{"formula": "Fe3InSn2", "sg": "P6/mmm", "xc": "r²SCAN", "G [GPa]": 59, "Young modulus [GPa]": 148}
{"formula": "In3S6Sc", "sg": "I41/amd", "xc": "r²SCAN+rVV10", "G [GPa]": 23, "Young modulus [GPa]": 61}
{"formula": "BaTa2V2O11", "sg": "R-3m", "xc": "r²SCAN+U", "G [GPa]": 44, "Young modulus [GPa]": 114}
{"formula": "Ga4LaSr", "sg": "P6/mmm", "xc": "r²SCAN", "G [GPa]": 46, "Young modulus [GPa]": 110}
{"formula": "Hg2NiO6Te", "sg": "R-3", "xc": "r²SCAN+U+rVV10", "G [GPa]": 66, "Young modulus [GPa]": 175}
{"formula": "AlRu16Si15", "sg": "Fm-3m", "xc": "r²SCAN", "G [GPa]": 108, "Young modulus [GPa]": 287}
{"formula": "Rb2BaOsO6", "sg": "R-3", "xc": "r²SCAN", "G [GPa]": 21, "Young modulus [GPa]": 56}
{"formula": "Sr2LaGaO5", "sg": "Fmmm", "xc": "r²SCAN", "G [GPa]": 60, "Young modulus [GPa]": 152}
{"formula": "Mg4Ag3Sn", "sg": "R-3m", "xc": "r²SCAN", "G [GPa]": 18, "Young modulus [GPa]": 50}
{"formula": "NbTaW", "sg": "Fmm2", "observed": "NbTaW (bcc, Im-3m): Young's modulus 316.7 GPa (film, nanoindentation)", "xc": "r²SCAN", "G [GPa]": 57, "Young modulus [GPa]": 158}
{"formula": "YScO3", "sg": "Pnma", "xc": "r²SCAN", "G [GPa]": 90, "Young modulus [GPa]": 230}
{"formula": "Er3GaS6", "sg": "Pnnm", "xc": "r²SCAN", "G [GPa]": 48, "Young modulus [GPa]": 122}
{"formula": "SSb", "sg": "P21/c", "xc": "r²SCAN+rVV10", "G [GPa]": 6, "Young modulus [GPa]": 15}
{"formula": "CGaTi3", "sg": "Cmcm", "xc": "r²SCAN", "G [GPa]": 115, "Young modulus [GPa]": 277}
{"formula": "AgCuSnTe4Zn", "sg": "I-4", "xc": "r²SCAN+rVV10", "G [GPa]": 19, "Young modulus [GPa]": 51}
{"formula": "C3Nb3Ti", "sg": "Pm-3m", "xc": "r²SCAN", "G [GPa]": 92, "Young modulus [GPa]": 248}
{"formula": "6H-Ba3CoO9Sb2", "xc": "r²SCAN+U", "G [GPa]": 46, "Young modulus [GPa]": 123}
{"formula": "Ca8Mn15NiSb16", "sg": "Cm", "xc": "r²SCAN+rVV10", "G [GPa]": 23, "Young modulus [GPa]": 61}
{"formula": "Dy4Se3", "sg": "R-3m", "xc": "r²SCAN+rVV10", "G [GPa]": 38, "Young modulus [GPa]": 97}
{"formula": "HfNiRh2", "sg": "P4/mmm", "xc": "r²SCAN", "G [GPa]": 103, "Young modulus [GPa]": 266}
{"formula": "tetragonal yttrium dicarbide", "xc": "PBEsol", "G [GPa]": 43, "Young modulus [GPa]": 116}
{"formula": "Ca2GaIr2", "sg": "C2/c", "xc": "r²SCAN+rVV10", "G [GPa]": 37, "Young modulus [GPa]": 97}
{"formula": "Li2Mg4Zn3", "sg": "P-3m1", "xc": "r²SCAN", "G [GPa]": 35, "Young modulus [GPa]": 84}
{"formula": "In2SbSe", "sg": "P4/mmm", "xc": "r²SCAN+rVV10", "G [GPa]": 33, "Young modulus [GPa]": 83}
{"formula": "InSe3Si", "sg": "P-31m", "xc": "r²SCAN+rVV10", "G [GPa]": 19, "Young modulus [GPa]": 47}
{"formula": "Cd2Cl5Rb", "sg": "Cmcm", "xc": "r²SCAN+rVV10", "G [GPa]": 13, "Young modulus [GPa]": 34}
{"formula": "ordered CuAlTe0.5S1.5", "sg": "C2", "xc": "r²SCAN", "G [GPa]": 35, "Young modulus [GPa]": 90}
{"formula": "GaGe2Lu", "sg": "P4/mmm", "xc": "r²SCAN", "G [GPa]": 32, "Young modulus [GPa]": 86}
{"formula": "Sn2YZn", "sg": "P4/nmm", "xc": "r²SCAN", "G [GPa]": 36, "Young modulus [GPa]": 91}
{"formula": "FeLaRhSi2", "sg": "P4/nmm", "xc": "r²SCAN", "G [GPa]": 76, "Young modulus [GPa]": 187}
{"formula": "CaYPt4Si4", "sg": "P4mm", "xc": "r²SCAN", "G [GPa]": 32, "Young modulus [GPa]": 89}
{"formula": "L12 Pt3Sc", "sg": "Pm-3m", "xc": "r²SCAN+rVV10", "G [GPa]": 103, "Young modulus [GPa]": 270}